First-principles data

Cu3Ga (P63/mmc) was studied in r2SCAN+rVV10, where its work of adhesion to Zn(0001) by r2SCAN+rVV10 equals 2.16 J/m², its energy of the interface with Zn(0001) by r2SCAN+rVV10 equals 0.13 J/m² and its wetting ratio with Zn(0001) by r2SCAN+rVV10 equals 1.816.
chromium(III) oxide (R-3c) was studied in r2SCAN+rVV10, where its work of adhesion to Zn(0001) by r2SCAN+rVV10 equals 1.12 J/m², its energy of the interface with Zn(0001) by r2SCAN+rVV10 equals 1.36 J/m² and its wetting ratio with Zn(0001) by r2SCAN+rVV10 equals 0.945.